First-principles data

Within B1WC, Mg$_3$N$_4$PbSr [#2] (P1 order with 27% unlike pairs) (remark: doubtful: it includes the strain energy of another functional's geometry) is found to have an energy relative to the Cm order with 46% unlike pairs of -6.469 meV/atom.